Within TM, Zr6Cr3Ir2Pd (Cmmm) is found to have a mean density of states in a window of roughly ±0.4 eV centred on E_F of 0.737 states/eV per atom, a spin polarisation near the Fermi level of -45.22 % and a highest spin moment of any atom of 1.638 μ_B.
Within HSE, Ga2Au2ScCa (P-3m1) (under an applied pressure of 2 GPa) is found to have an atomic volume of 19.8 Å³ per atom.
ordered PtSi1.25Ge0.75 (P-43m) was studied in r²SCAN, where its mean density of states in a window of roughly ±0.4 eV centred on E_F equals 0.312 states/eV per atom, its frequency of the highest optical mode at Γ in the computed cell equals 360.8 cm-1 and its mixing energy relative to PtSi2 and PtGe2 in the Fm-3m structure equals 25.11 meV atom⁻¹.
Within HSE, Al2O3 (Cmc21) (+3% (001) biaxial strain, out-of-plane dimension fixed) is found to have a theoretical min. direct gap of 5.641 eV. Experiment gives unstrained Al2O3 (α, R-3c) a band gap of 8.7 eV (single crystal).
Within MACE-MPA-0 (machine-learned potential), ZrTiMoN3 (Imm2) is found to have a lowest zone-center optical phonon frequency (negative if imaginary) of -98.12 cm-1.
SiH3Br (Pmn21) was studied in rVV10, where its theoretical energy gap equals 4.00 eV.
CaCsP (P4/nmm) was studied in r²SCAN, where its lowest zone-center optical phonon frequency (negative if imaginary) equals 49.74 cm-1, its mean electronic dielectric constant ε_∞ equals 5.247, its isotropically averaged refractive index n(λ → ∞) equals 2.291 and its refractive index difference n_e − n_o equals -0.047.
Within r2SCAN+D3(BJ)-ATM, ZnPd5Se (P4/mmm) is found to have an atomic volume of 15.5 Å³ per atom.